DFT results

According to LDA, GeTiO3 (P4mm) has a volume of 11.8 Å³/atom.
At the PET-MAD-S 1.6 (machine-learned potential) level, In5P2Sb3 (Imm2) (+1% uniaxial strain along [010]) shows a volume of 31.0 Å³/atom.
At the GGA-PBEsol level, VTa2NbS8 (Pmmm) shows a volume of 19.1 Å³/atom.
According to GGA-PBE, MgLa2WO6 (R-3) (+3.6% biaxial strain in the (11-20) plane) has a volume of 13.2 Å³/atom.
According to PET-OMat-S (machine-learned potential), Ge5Si2C (P3m1) (-1% biaxial strain in the (0001) plane) has a volume of 19.6 Å³/atom.
At the PBE+D3 level, BiSbTe2 (P3m1) shows a volume of 33.7 Å³/atom.
At the GGA-PBEsol level, ordered CdS0.4Se0.6 (C2/m) shows a volume of 21.3 Å³/atom.
According to PBE+D3(BJ), NbW2MoS8 (P-6m2) has a volume of 17.6 Å³/atom.